Within r²SCAN+SOC, the (100) surface of Si₄CGe₃ in I4̄2m, No. 121 (5.2 Å film) (remark: doubtful: it includes the strain energy of another functional's geometry) is found to have an E_surf of 1.38 J/m2.

Within optB88-vdW, the (100) surface of SrIrBN in P4/nmm (13.1 Å film) (remark: doubtful: it includes the strain energy of another functional's geometry) is found to have an E_surf of 1.82 J/m2.

The (100) surface of CuZn₂Al in I4/mmm, No. 139 (3.8 Å film) was studied in rev-vdW-DF2 (remark: doubtful: it includes the strain energy of another functional's geometry), where its E_surf equals 1.15 J/m2.

The (112̄0) surface of Fe₃Co₂Ni in P3m1, No. 156 (7.3 Å film) was studied in MEAM (force field) (remark: not the ground state), where its E_surf equals 2.21 J/m2.

The (112̄0) surface of TlCdSbCl₆ in P312, No. 149 (13.7 Å film) was studied in r²SCAN, where its E_surf equals 0.13 J/m2.

Within r²SCAN+SOC, the (110) surface of Mg₂La₃Ag in P4/mmm, No. 123 (11.0 Å film) (remark: doubtful: it includes the strain energy of another functional's geometry) is found to have an E_surf of 0.85 J/m2.

Within GGA-PBEsol, the (101̄1) surface of Sn₄SbP₂ in R3̄m, No. 166 (10.5 Å film) is found to have an E_surf of 0.53 J/m2.

Within r²SCAN, the (100) surface of ThIrSi₃ in I4mm, No. 107 (4.2 Å film) is found to have an E_surf of 1.44 J/m2.

The (001) surface of RuPS in P2₁/c, No. 14 (5.4 Å film) was studied in HISS (remark: doubtful: it includes the strain energy of another functional's geometry), where its E_surf equals 1.07 J/m2.

Within PET-MAD-S 1.6 (machine-learned potential), the (001) surface of Ba₈AuIn₂ in C2/m, No. 12 (7.6 Å film) is found to have an E_surf of 0.46 J/m2.

The (11-20) surface of InSn2Te3 in P-3m1 (6.6 Å film) was studied in GGA-PBEsol, where its E_surf equals 0.41 J/m2.

Within HSE, the (100) surface of Hf₂ZrO in Pnna, No. 52 (8.3 Å film) (remark: doubtful: it includes the strain energy of another functional's geometry) is found to have an E_surf of 2.66 J/m2.

Within LAK, the (100) surface of SnS in I4/m (11.1 Å film) (remark: doubtful: it includes the strain energy of another functional's geometry) is found to have an E_surf of 0.09 J/m2.

Within MACE-MPA-0 (machine-learned potential), the (11-20) surface of RuCu in P-6m2 (6.5 Å film) is found to have an E_surf of 1.96 J/m2.

The (112̄0) surface of ordered Cd₀.₈Hg₀.₂Se in R3m, No. 160 (8.6 Å film) was studied in GGA-PBEsol, where its E_surf equals 0.30 J/m2.

Within r²SCAN+SOC, the (010) surface of TaSn₂ in Fddd, No. 70 (4.9 Å film) (remark: doubtful: it includes the strain energy of another functional's geometry) is found to have an E_surf of 1.17 J/m2.

The (100) surface of TlGaSe2 in I4/mcm (4.0 Å film) was studied in WC (remark: doubtful: it includes the strain energy of another functional's geometry), where its E_surf equals 0.30 J/m2.

Within GGA-PBEsol, the (010) surface of Sn₂BiSbSe₅ in Cm, No. 8 (11.7 Å film) is found to have an E_surf of 0.20 J/m2.

The (112̄0) surface of Na₄CdAs₂ in R3̄m, No. 166 (5.1 Å film) was studied in PET-MAD-S 1.6 (machine-learned potential), where its E_surf equals 0.35 J/m2.

Within PET-OMat-S (machine-learned potential), the (001) surface of OsSbTe in P2₁/c, No. 14 (9.2 Å film) is found to have an E_surf of 0.95 J/m2.

The (100) surface of MgSc₂Au₂ in P4/mbm, No. 127 (19.1 Å film) was studied in GGA-PBEsol, where its E_surf equals 1.54 J/m2.

Within r²SCAN, the (101) surface of MoPt3Cu2 in P4/mmm (8.0 Å film) is found to have an E_surf of 2.21 J/m2.

Within HSE, the (010) surface of MgPdGa in Pnma, No. 62 (8.3 Å film) (remark: doubtful: it includes the strain energy of another functional's geometry) is found to have an E_surf of 1.15 J/m2.

The (112̄0) surface of LiAuC₂ in P6̄m2, No. 187 (13.1 Å film) was studied in HSE, where its E_surf equals 0.24 J/m2.

Within HSEsol, the (100) surface of BaAg₂GaGe in P4/nmm, No. 129 (4.5 Å film) (remark: doubtful: it includes the strain energy of another functional's geometry) is found to have an E_surf of 0.77 J/m2.

The (101̄0) surface of Mg₃Y₃CuSi₂ in P6̄2m, No. 189 (18.5 Å film) was studied in PET-OMAD-S (machine-learned potential), where its E_surf equals 1.30 J/m2.

Within r²SCAN+SOC, the (100) surface of Hf₂In₅ in P4/mbm, No. 127 (10.2 Å film) is found to have an E_surf of 1.24 J/m2.

Within MACE-MPA-0 (machine-learned potential), the (010) surface of SrS₃ in Aea2, No. 41 (12.1 Å film) is found to have an E_surf of 0.26 J/m2.

Within HSE, the (311) surface of L12 TiIr3 in Pm-3m (3.5 Å film) (remark: doubtful: it includes the strain energy of another functional's geometry) is found to have an E_surf of 3.35 J/m2.

Within r²SCAN, the (010) surface of SrPtZn in Pnma, No. 62 (6.7 Å film) is found to have an E_surf of 0.92 J/m2.

The (101̄0) surface of Li₄BaBi₂ in R3̄m, No. 166 (5.6 Å film) was studied in HSE (remark: doubtful: it includes the strain energy of another functional's geometry), where its E_surf equals 0.55 J/m2.

The (010) surface of MgCu₂SiSe₃Te in Cm, No. 8 (12.2 Å film) was studied in HISS (remark: doubtful: it includes the strain energy of another functional's geometry), where its E_surf equals 0.52 J/m2.